Relaxed structures from a DFT study of interstitial Cu near the interface of amorphous HfO2 on amorphous InGaZn4O7

They can include metastable forms and reference structures, such as a clean host or a free molecule. Learned potentials proposed many of the starting structures, and made any amorphous part.

A periodic cell (CuGa11Hf40In11O157Zn44, charge +1), relaxed in r2SCAN:
264
Lattice="11 0 0 0 11 0 0 0 26.5684" pbc="T T T"
O 7.504 8.843 0.096
O 4.584 8.598 0.163
O 2.941 6.58 0.583
O 10.699 7.075 0.634
In 1.544 2.706 0.742
Cu 6.764 7.276 0.873
Zn 8.911 5.75 1.101
O 9.791 9.636 1.124
Zn 0.159 10.956 1.068
O 1.93 10.079 1.212
Zn 6.071 1.754 1.278
O 6.092 5.533 1.331
Zn 2.896 8.452 1.341
O 1.337 4.637 1.426
O 5.443 10.774 1.484
In 7.891 10.441 1.565
Zn 3.48 0.15 1.838
Zn 4.345 6.089 1.92
O 10.938 1.747 1.969
O 2.713 1.896 2.321
Zn 10.189 8.095 2.331
O 7.87 1.384 2.364
O 8.903 4.218 2.437
O 5.554 3.056 2.621
O 8.575 7.009 2.582
Ga 9.326 2.413 2.682
Zn 6.838 4.438 2.753
Zn 5.376 9.179 2.809
O 4.103 7.814 2.883
Zn 1.544 5.224 3.196
Zn 1.066 1.895 3.615
O 3.538 5.4 3.612
O 7.069 9.867 3.553
In 3.806 3.203 3.66
O 0.208 6.547 3.717
O 4.089 10.605 3.835
O 10.292 9.211 4.042
In 9.078 5.793 4.185
Zn 5.877 0.382 4.3
O 9.975 1.973 4.45
O 1.782 3.541 4.381
O 7.181 4.856 4.637
Zn 10.226 0.052 4.713
Ga 3.602 7.026 4.66
O 2.242 8.431 4.67
Ga 0.476 7.984 4.839
Zn 8.256 8.961 4.802
O 1.369 0.402 5.029
O 5.02 2.082 5.058
Ga 2.85 10.132 5.08
Zn 6.378 3.365 5.502
O 8.281 7.258 5.679
O 5.099 7.433 5.66
Zn 1.083 4.711 5.853
O 10.071 5.007 5.864
Zn 9.593 3.109 6.085
Zn 6.537 6.167 6.101
O 8.956 10.437 6.098
O 2.434 6.112 6.227
O 6.122 10.88 6.278
Ga 1.244 1.432 6.602
O 0.114 7.915 6.628
O 7.817 2.461 6.73
Zn 5.413 9.031 6.727
Zn 4.707 1.236 6.772
O 3.484 9.76 6.805
Ga 7.74 0.559 6.949
O 0.495 3.064 6.886
O 5.393 4.552 6.867
O 2.876 1.261 7.427
In 9.47 6.611 7.364
Zn 10.314 9.607 7.407
Zn 3.737 5.3 7.489
O 0.116 0.392 7.644
Zn 1.92 7.573 7.641
O 7.651 5.56 7.973
O 6.373 8.375 8.33
In 6.61 3.679 8.423
Ga 2.717 10.52 8.426
O 5.286 2.025 8.475
O 7.737 0.3 8.749
Zn 0.675 3.919 8.698
O 10.742 5.616 8.725
O 9.435 8.438 8.741
O 1.467 9.165 8.732
O 3.482 6.929 8.829
O 2.639 4.188 8.87
Zn 3.351 2.392 9.19
Ga 0.265 0.965 9.41
Zn 4.659 8.38 9.432
In 6.765 6.483 9.621
O 4.219 10.273 9.581
Zn 5.754 0.591 9.666
O 2.059 0.783 9.819
O 10.716 2.638 9.797
In 7.738 9.374 9.794
O 5.363 4.918 10.009
In 0.006 8.99 10.319
Zn 8.289 1.379 10.431
O 7.392 3.15 10.406
O 10.135 10.913 10.359
In 3.305 5.531 10.456
Ga 10.328 5.942 10.47
O 6.067 8.021 10.845
O 8.473 6.146 10.87
O 4.108 2.106 11.009
O 0.614 7.138 11.005
O 6.929 0.001 11.098
Zn 5.593 3.377 11.36
O 8.976 8.888 11.489
In 3.332 10.986 11.514
Zn 8.447 4.296 11.641
O 10.449 4.574 11.721
Zn 10.797 2.643 11.762
O 1.586 9.789 11.893
O 2.311 4.585 12.074
O 3.729 6.906 12.075
Zn 2.082 7.955 12.18
Zn 9.443 10.648 12.242
O 9.105 1.616 12.285
Zn 2.765 2.655 12.395
Zn 8.325 7.416 12.551
Ga 5.182 7.955 12.577
O 4.721 9.745 12.577
Zn 6.391 10.779 12.949
O 1.028 1.815 12.964
Zn 0.58 5.428 13.098
O 5.149 4.011 13.159
O 3.718 0.946 13.431
O 6.569 7.028 13.401
O 8.188 4.105 13.555
Zn 3.489 5.096 13.625
Zn 1.044 10.866 13.695
O 6.551 1.614 13.783
O 1.386 7.109 13.763
Ga 8.282 2.273 13.862
O 9.554 6.66 13.88
O 10.212 9.97 13.878
Zn 6.488 5.092 13.96
Zn 10.747 8.119 14.343
O 7.17 9.582 14.289
O 2.951 3.193 14.4
O 10.929 4.256 14.64
Zn 4.077 10.256 14.588
Hf 4.811 2.223 14.679
O 4.527 8.195 14.706
O 2.184 9.708 14.858
Hf 1.135 2.676 14.995
O 9.317 1.514 15.182
Hf 9.272 5.252 15.34
O 3.095 5.742 15.431
Hf 2.58 7.702 15.407
Hf 8.748 10.309 15.388
Hf 6.506 7.836 15.537
O 0.995 0.837 15.609
O 7.251 5.884 15.606
O 4.765 0.663 16.005
O 5.095 3.753 16.031
O 8.469 8.332 16.124
O 8.186 3.749 16.224
O 0.647 7.909 16.158
O 7.539 0.436 16.567
O 10.268 9.97 16.628
O 1.823 3.278 16.818
Hf 1.318 10.25 16.873
O 5.358 6.545 17.011
O 5.872 9.074 17.036
Hf 3.361 4.614 17.118
O 9.796 6.006 17.129
Hf 8.729 2.057 17.217
O 2.896 8.751 17.169
Hf 6.574 4.689 17.362
Hf 10.103 8.01 17.482
Hf 5.828 0.041 17.678
O 1.927 0.654 18.123
O 10.238 3.482 18.063
Hf 4.446 7.894 18.195
O 10.117 0.99 18.312
O 7.223 2.824 18.316
O 2.949 6.198 18.327
Hf 0.876 2.259 18.544
O 4.855 4.237 18.491
O 7.654 5.795 18.74
O 0.353 9.348 18.674
O 8.748 8.647 18.931
O 7.448 0.225 19.044
O 4.655 9.866 18.964
O 5.065 1.458 19.215
O 2.27 3.77 19.222
Hf 9.545 5.086 19.178
O 0.244 6.779 19.32
Hf 9.329 10.582 19.614
O 5.575 7.367 19.837
Hf 4.136 3.191 20.077
Hf 1.81 5.639 20.092
Hf 7.171 1.951 20.298
Hf 7.621 7.623 20.252
O 8.625 3.606 20.375
Hf 1.021 8.75 20.425
O 0.556 1.941 20.537
O 2.7 7.519 20.63
Hf 4.317 10.947 20.575
O 10.902 4.631 20.773
O 2.36 10.25 20.753
O 8.944 1.108 20.864
O 8.986 6.388 20.878
O 5.872 3.405 21.058
O 10.818 10.302 21.114
O 3.277 1.647 21.165
O 3.478 4.887 21.254
O 8.311 9.467 21.332
O 6.132 0.496 21.45
Hf 9.962 2.73 21.596
Hf 4.622 7.348 21.689
O 4.769 9.39 21.82
Hf 1.531 0.733 21.931
O 6.71 7.842 22.134
O 10.879 7.924 22.112
O 1.362 5.886 22.352
Hf 10.175 5.867 22.44
Hf 6.647 9.946 22.635
O 7.824 2.507 22.66
O 5.552 5.851 22.767
O 1.56 3.052 22.863
Hf 6.466 4.033 22.912
Hf 9.941 9.827 22.989
O 10.754 1.103 23.052
Hf 2.803 4.488 23.169
O 8.128 5.456 23.208
O 1.269 9.723 23.193
O 10.203 3.957 23.278
O 3.501 7.533 23.366
O 4.539 3.381 23.547
Hf 1.452 7.653 23.542
O 8.27 10.844 23.613
O 2.505 0.794 23.789
O 8.683 8.231 23.964
Hf 7.04 6.956 24.054
O 5.722 0.566 24.247
O 5.901 8.802 24.381
Hf 0.38 2.527 24.534
Hf 7.752 1.55 24.592
O 10.926 6.722 24.55
Hf 4.061 1.821 24.825
O 2.472 5.745 24.778
O 7.027 3.559 24.9
Zn 9.017 4.375 24.975
O 10.606 9.646 25.016
O 9.437 2.264 25.23
Hf 1.794 10.419 25.152
O 5.59 6.123 25.324
O 2.381 2.971 25.376
Hf 3.953 7.257 25.385
O 2.103 8.402 25.379
O 0.053 4.169 25.809
O 8.458 6.197 25.816
O 3.71 0.013 25.881
Hf 9.487 8.214 25.871
Hf 5.66 10.172 25.916
O 0.801 0.997 26.032
Zn 5.81 4.37 26.258
Hf 1.063 5.828 26.321
O 7.232 0.543 26.353
O 4.98 2.605 26.431

A periodic cell (CuGa11Hf40In11O157Zn44, charge +1), relaxed in r2SCAN:
264
Lattice="11 0 0 0 11 0 0 0 26.5684" pbc="T T T"
O 4.418 8.649 0.151
O 2.985 6.472 0.612
O 10.986 7.126 0.57
In 1.361 2.521 0.835
O 6.804 9.041 0.902
O 9.7 9.516 0.875
Zn 0.167 10.762 1.038
Zn 7.519 7.202 1.074
O 6.479 5.494 1.227
Zn 5.761 1.903 1.437
O 5.142 0.054 1.524
O 1.624 4.503 1.48
Zn 2.9 8.326 1.453
O 1.869 9.92 1.461
In 7.99 10.611 1.579
Zn 3.679 4.958 1.693
O 10.735 1.579 1.997
Zn 3.28 0.068 2.143
Cu 5.36 6.626 2.13
Zn 10.19 7.963 2.191
O 7.62 1.557 2.336
O 4.976 3.523 2.4
O 2.512 1.837 2.502
Zn 5.549 9.255 2.475
O 8.84 4.133 2.717
Zn 6.805 4.326 2.73
Ga 9.198 2.37 2.807
O 8.438 7.311 2.805
O 4.265 7.867 2.924
Zn 1.306 5.133 3.3
O 7.083 10.011 3.563
Zn 0.871 1.782 3.7
O 3.278 5.399 3.682
O 0.038 6.508 3.662
In 3.58 3.139 3.903
O 10.266 9.176 3.916
O 3.958 10.616 4.005
In 8.961 5.724 4.134
Zn 5.78 0.227 4.373
O 9.876 1.844 4.518
O 1.562 3.479 4.48
Zn 8.203 8.709 4.465
O 6.992 4.871 4.605
Ga 3.588 7.02 4.585
O 2.173 8.336 4.561
Ga 0.385 7.944 4.783
Zn 10.112 10.916 4.754
O 5.037 2.076 4.984
O 1.231 0.286 5.093
Ga 2.713 10.024 5.159
Zn 6.364 3.362 5.551
O 8.208 7.193 5.67
O 4.983 7.355 5.733
O 9.972 4.953 5.867
Zn 0.965 4.694 5.988
Zn 9.524 3.054 6.121
Zn 6.47 6.142 6.122
O 8.856 10.352 6.114
O 2.291 6.072 6.331
O 5.983 10.841 6.358
Ga 1.148 1.357 6.638
O 0.042 7.926 6.577
O 7.737 2.404 6.734
Zn 4.66 1.283 6.751
Zn 5.317 8.973 6.755
Ga 7.663 0.484 6.938
O 5.298 4.486 6.889
O 3.285 9.518 6.87
O 0.402 2.989 6.955
In 9.414 6.578 7.333
O 2.832 1.155 7.365
Zn 10.183 9.561 7.393
Zn 3.666 5.302 7.495
Zn 1.925 7.626 7.596
O 0.061 0.308 7.697
O 7.575 5.529 7.962
O 6.322 8.346 8.343
O 5.211 2.008 8.483
In 6.534 3.663 8.452
Ga 2.648 10.466 8.451
O 7.681 0.268 8.747
Zn 0.618 3.889 8.749
O 10.663 5.577 8.722
O 9.376 8.38 8.76
O 1.425 9.102 8.813
O 2.58 4.148 8.897
O 3.471 6.906 8.859
Zn 3.301 2.362 9.198
Ga 0.217 0.934 9.436
Zn 4.617 8.365 9.463
Zn 5.732 0.552 9.629
In 6.718 6.471 9.618
O 4.179 10.259 9.58
O 2.026 0.785 9.803
O 10.644 2.598 9.824
In 7.692 9.349 9.809
O 5.333 4.894 10.027
In 10.94 8.951 10.325
Zn 8.269 1.362 10.424
O 7.357 3.123 10.409
O 10.087 10.882 10.377
In 3.276 5.515 10.456
Ga 10.273 5.93 10.461
O 8.421 6.127 10.873
O 6.045 8.014 10.861
O 4.071 2.101 11.023
O 0.548 7.112 11.06
O 6.898 10.998 11.094
Zn 5.57 3.353 11.376
O 8.937 8.872 11.503
In 3.321 10.997 11.52
Zn 8.413 4.275 11.635
O 10.415 4.564 11.715
Zn 10.766 2.639 11.783
O 1.579 9.803 11.905
O 2.283 4.599 12.079
O 3.714 6.899 12.093
Zn 2.072 7.968 12.168
Zn 9.404 10.638 12.246
O 9.08 1.609 12.291
Zn 2.75 2.676 12.398
Zn 8.301 7.391 12.55
Ga 5.163 7.962 12.589
O 4.705 9.755 12.576
Zn 6.374 10.795 12.944
O 1.023 1.834 12.97
Zn 0.562 5.465 13.061
O 5.143 4.025 13.161
O 3.717 0.962 13.445
O 6.55 7.03 13.414
O 8.184 4.117 13.559
Zn 3.487 5.141 13.603
Zn 1.048 10.884 13.687
O 6.545 1.63 13.775
O 1.397 7.131 13.77
Ga 8.276 2.286 13.865
O 9.565 6.673 13.868
O 10.219 9.986 13.868
Zn 6.485 5.09 13.982
Zn 10.755 8.137 14.317
O 7.173 9.598 14.269
O 2.96 3.226 14.396
O 10.943 4.284 14.627
Zn 4.083 10.283 14.591
Hf 4.812 2.251 14.672
O 4.529 8.222 14.705
O 2.193 9.742 14.87
Hf 1.146 2.711 14.986
O 9.334 1.541 15.174
Hf 9.296 5.273 15.338
O 3.125 5.776 15.426
Hf 2.588 7.732 15.411
Hf 8.752 10.341 15.357
Hf 6.519 7.853 15.517
O 0.994 0.874 15.601
O 7.281 5.905 15.607
O 4.768 0.699 16.009
O 5.129 3.784 16.025
O 0.656 7.965 16.147
O 8.482 8.357 16.097
O 8.222 3.77 16.228
O 7.54 0.485 16.52
O 10.253 10.02 16.615
O 1.854 3.33 16.812
Hf 1.321 10.293 16.858
O 5.396 6.578 17.007
O 5.886 9.115 16.993
Hf 3.414 4.646 17.098
O 9.838 6.039 17.121
Hf 8.753 2.072 17.215
O 2.914 8.783 17.183
Hf 6.625 4.727 17.37
Hf 10.101 8.05 17.442
Hf 5.86 0.08 17.645
O 1.966 0.703 18.082
O 10.273 3.527 18.07
Hf 4.485 7.934 18.181
O 10.185 1.044 18.284
O 7.27 2.875 18.327
O 2.995 6.229 18.306
Hf 0.933 2.314 18.514
O 4.909 4.272 18.488
O 0.334 9.401 18.638
O 7.709 5.821 18.742
O 8.764 8.673 18.904
O 7.53 0.297 18.982
O 4.755 9.884 18.958
O 5.11 1.494 19.194
O 2.338 3.797 19.236
Hf 9.588 5.113 19.183
O 0.324 6.849 19.336
Hf 9.395 10.61 19.548
O 5.667 7.429 19.818
Hf 4.216 3.228 20.072
Hf 1.883 5.678 20.071
Hf 7.241 1.986 20.292
Hf 7.689 7.692 20.281
O 8.668 3.647 20.385
Hf 1.093 8.762 20.352
O 0.649 2.001 20.523
O 2.417 10.307 20.548
Hf 4.375 10.972 20.544
O 2.795 7.581 20.597
O 9.019 1.123 20.831
O 10.961 4.675 20.756
O 9.014 6.415 20.934
O 5.928 3.403 21.099
O 10.912 10.338 21.05
O 3.356 1.666 21.187
O 3.633 5.03 21.167
O 8.383 9.521 21.278
O 6.19 0.522 21.415
Hf 10.027 2.745 21.578
Hf 4.723 7.379 21.645
Hf 1.606 0.707 21.823
O 4.734 9.446 21.88
O 10.996 7.988 22.073
O 6.738 7.998 22.156
O 1.453 5.955 22.302
Hf 10.269 5.899 22.446
O 5.791 5.883 22.63
O 7.921 2.533 22.659
Hf 6.604 10.055 22.706
Hf 9.9 9.865 22.825
O 10.871 1.161 22.941
Hf 6.596 4.066 22.939
O 1.812 3.292 22.98
O 1.712 9.729 23.016
Hf 3.035 4.716 23.115
O 10.376 3.944 23.239
O 8.329 5.485 23.43
O 3.618 7.296 23.354
Hf 1.592 7.724 23.45
O 4.679 3.493 23.622
O 8.306 10.875 23.561
O 2.351 1.021 23.799
O 8.894 8.254 23.764
Hf 7.156 7.081 24.058
O 5.757 0.604 24.225
Hf 0.6 2.466 24.462
O 0.029 6.703 24.516
O 6.064 8.889 24.509
Hf 7.809 1.515 24.636
O 10.819 9.681 24.722
Hf 4.069 1.911 24.835
O 2.521 5.688 24.843
O 7.237 3.575 24.937
Zn 9.195 4.133 24.899
Hf 1.875 10.43 25.014
O 9.596 2.105 25.101
O 5.649 6.138 25.241
O 2.179 8.402 25.29
Hf 3.98 7.203 25.456
O 2.422 2.897 25.624
Hf 9.903 8.118 25.634
O 3.698 0.047 25.749
O 0.038 4.074 25.867
O 8.242 7.03 25.877
Hf 5.596 10.213 26.04
O 0.831 0.865 26.065
Zn 6.005 4.434 26.195
O 7.309 0.431 26.309
O 5.127 2.674 26.349
Hf 1.121 5.691 26.326

A periodic cell (CuGa11Hf40In11O157Zn44, charge +2, net moment 1 μB), relaxed in r2SCAN:
264
Lattice="11 0 0 0 11 0 0 0 26.5684" pbc="T T T"
O 4.425 8.598 0.168
O 10.759 6.894 0.632
O 2.931 6.483 0.662
In 1.527 2.502 0.832
O 6.853 8.99 0.863
O 9.744 9.487 0.886
Zn 9.131 5.666 1.046
Cu 6.879 7.163 0.96
Zn 0.181 10.791 1.051
O 6.152 5.47 1.3
Zn 5.888 1.782 1.408
O 1.276 4.465 1.462
Zn 2.894 8.373 1.478
O 1.864 9.951 1.522
O 5.201 10.943 1.53
In 8.013 10.551 1.587
O 10.885 1.587 1.994
Zn 4.39 6 1.963
Zn 3.344 0.052 2.155
O 7.813 1.492 2.296
Zn 10.098 8.066 2.255
O 8.943 4.212 2.4
O 2.648 1.856 2.476
O 8.477 6.952 2.455
Zn 5.569 9.154 2.538
O 5.405 3.213 2.593
Ga 9.332 2.407 2.676
Zn 6.882 4.375 2.741
O 4.282 7.792 2.878
Zn 1.471 5.203 3.197
O 3.454 5.426 3.606
O 0.109 6.554 3.634
O 7.088 9.971 3.581
Zn 0.994 1.883 3.696
In 3.738 3.221 3.755
O 10.217 9.209 3.945
O 4.013 10.591 4.005
In 9.039 5.817 4.16
Zn 5.801 0.275 4.369
O 9.942 1.977 4.448
O 1.719 3.558 4.423
O 2.204 8.387 4.542
O 7.186 4.842 4.615
Ga 3.622 7.047 4.627
Zn 10.187 0.031 4.723
Ga 0.421 7.993 4.76
Zn 8.201 8.994 4.828
O 5.039 2.078 5.04
O 1.266 0.34 5.08
Ga 2.749 10.061 5.16
Zn 6.392 3.357 5.502
O 8.267 7.264 5.635
O 5.078 7.399 5.7
O 10.054 5.023 5.843
Zn 1.065 4.742 5.902
Zn 9.576 3.125 6.097
Zn 6.531 6.151 6.12
O 8.926 10.433 6.106
O 2.418 6.138 6.226
O 6.053 10.857 6.358
Ga 1.198 1.414 6.635
O 0.1 7.958 6.558
O 7.799 2.453 6.73
Zn 4.697 1.3 6.772
O 5.365 4.53 6.848
Zn 5.357 9.002 6.755
O 0.477 3.064 6.897
O 3.311 9.519 6.871
Ga 7.707 0.549 6.96
In 9.469 6.632 7.343
O 2.862 1.153 7.375
Zn 10.326 9.609 7.429
Zn 3.724 5.33 7.479
Zn 2.006 7.7 7.547
O 0.047 0.418 7.675
O 7.622 5.58 7.935
O 6.36 8.374 8.341
In 6.58 3.694 8.427
O 5.246 2.042 8.488
Ga 2.675 10.499 8.457
Zn 0.657 3.925 8.712
O 10.69 5.6 8.717
O 9.412 8.43 8.731
O 1.383 9.181 8.747
O 7.714 0.309 8.758
O 3.479 6.947 8.83
O 2.625 4.184 8.856
Zn 3.327 2.395 9.205
Ga 0.238 0.975 9.437
Zn 4.651 8.385 9.458
In 6.754 6.496 9.609
O 4.193 10.276 9.583
Zn 5.736 0.593 9.659
O 2.046 0.814 9.809
O 10.698 2.651 9.816
In 7.723 9.382 9.797
O 5.35 4.929 9.994
In 10.966 8.981 10.338
Zn 8.27 1.392 10.432
O 7.375 3.163 10.4
In 3.286 5.545 10.438
O 10.111 10.914 10.373
Ga 10.306 5.943 10.461
O 8.45 6.151 10.863
O 6.064 8.03 10.855
O 4.097 2.113 11.02
O 0.589 7.132 11.023
O 6.91 0.011 11.097
Zn 5.58 3.393 11.356
In 3.324 0.006 11.523
O 8.959 8.892 11.492
Zn 8.429 4.305 11.641
O 10.428 4.588 11.727
Zn 10.784 2.663 11.777
O 1.581 9.807 11.895
O 2.299 4.604 12.061
O 3.722 6.911 12.076
Zn 2.079 7.972 12.169
Zn 9.423 10.662 12.242
O 9.091 1.632 12.282
Zn 2.757 2.681 12.395
Zn 8.308 7.414 12.544
Ga 5.172 7.968 12.577
O 4.707 9.759 12.577
Zn 6.379 10.792 12.944
O 1.024 1.84 12.973
Zn 0.574 5.457 13.079
O 5.145 4.029 13.154
O 3.705 0.963 13.443
O 6.555 7.036 13.406
O 8.184 4.123 13.562
Zn 3.49 5.136 13.599
Zn 1.041 10.892 13.694
O 6.542 1.626 13.776
O 1.386 7.134 13.761
Ga 8.27 2.29 13.853
O 9.548 6.681 13.878
O 10.212 9.992 13.871
Zn 6.482 5.099 13.972
Zn 10.745 8.14 14.32
O 7.162 9.591 14.279
O 2.957 3.228 14.398
O 10.936 4.283 14.64
Zn 4.075 10.277 14.591
Hf 4.808 2.242 14.671
O 4.519 8.216 14.705
O 2.179 9.743 14.872
Hf 1.144 2.709 14.991
O 9.303 1.529 15.172
Hf 9.28 5.274 15.338
O 3.107 5.773 15.42
Hf 2.576 7.73 15.402
Hf 8.74 10.335 15.365
Hf 6.506 7.848 15.518
O 0.975 0.876 15.619
O 7.259 5.901 15.611
O 4.764 0.686 16.006
O 5.113 3.776 16.023
O 0.639 7.948 16.148
O 8.464 8.352 16.114
O 8.201 3.772 16.233
O 7.536 0.455 16.556
O 10.243 10.008 16.625
O 1.846 3.319 16.823
Hf 1.306 10.275 16.863
O 5.359 6.546 17.014
O 5.867 9.086 17.012
Hf 3.396 4.644 17.091
O 9.81 6.026 17.136
Hf 8.736 2.07 17.203
O 2.896 8.758 17.181
Hf 6.591 4.703 17.364
Hf 10.083 8.038 17.45
Hf 5.836 0.052 17.658
O 1.939 0.68 18.1
O 10.252 3.504 18.057
Hf 4.46 7.91 18.186
O 10.131 1.022 18.31
O 7.232 2.825 18.315
O 2.962 6.204 18.332
Hf 0.904 2.288 18.518
O 4.872 4.24 18.49
O 0.326 9.373 18.649
O 7.668 5.799 18.752
O 8.749 8.635 18.938
O 7.466 0.225 19.026
O 4.711 9.86 18.967
O 5.085 1.463 19.22
Hf 9.551 5.083 19.173
O 2.292 3.763 19.262
O 0.285 6.825 19.365
Hf 9.348 10.585 19.558
O 5.605 7.383 19.845
Hf 4.168 3.194 20.068
Hf 1.844 5.652 20.077
Hf 7.183 1.938 20.291
Hf 7.637 7.633 20.278
O 8.632 3.589 20.367
Hf 1.035 8.734 20.381
O 0.593 1.951 20.523
O 2.376 10.271 20.598
Hf 4.342 10.933 20.565
O 10.918 4.638 20.749
O 2.726 7.539 20.652
O 8.951 1.072 20.864
O 8.964 6.359 20.928
O 5.886 3.383 21.093
O 10.848 10.301 21.065
O 3.316 1.637 21.185
O 3.571 4.981 21.216
O 8.327 9.459 21.337
O 6.148 0.479 21.453
Hf 9.976 2.697 21.564
Hf 4.654 7.324 21.679
Hf 1.566 0.695 21.84
O 4.721 9.387 21.876
O 10.894 7.946 22.116
O 6.701 7.889 22.177
O 1.385 5.907 22.337
Hf 10.219 5.841 22.423
O 7.855 2.502 22.686
Hf 6.6 9.961 22.691
O 5.681 5.839 22.751
O 1.681 3.183 22.923
Hf 6.504 4.006 22.943
Hf 9.876 9.859 22.861
O 10.81 1.083 22.979
O 1.577 9.693 23.035
Hf 2.909 4.601 23.132
O 10.28 3.896 23.213
O 8.253 5.455 23.41
O 3.553 7.355 23.391
Hf 1.514 7.684 23.477
O 4.591 3.418 23.611
O 8.257 10.844 23.58
O 2.363 0.95 23.79
O 8.741 8.242 23.936
Hf 7.055 6.989 24.095
O 5.695 0.577 24.266
Hf 0.482 2.447 24.489
O 10.963 6.709 24.545
O 6.029 8.843 24.519
Hf 7.737 1.48 24.638
Hf 4.03 1.835 24.832
Zn 9.076 4.127 24.846
O 2.479 5.66 24.838
O 10.744 9.634 24.777
O 7.117 3.542 24.961
Hf 1.812 10.404 25.013
O 9.508 2.089 25.135
O 5.589 6.129 25.35
O 2.092 8.38 25.336
O 2.343 2.938 25.537
Hf 3.893 7.184 25.467
Hf 9.822 8.065 25.646
O 10.907 4.124 25.77
O 3.635 10.991 25.793
O 0.808 0.872 26.049
O 8.25 6.685 26.029
Hf 5.555 10.188 26.039
Zn 5.826 4.337 26.237
O 7.262 0.405 26.337
O 5.008 2.577 26.404
Hf 1.109 5.615 26.366
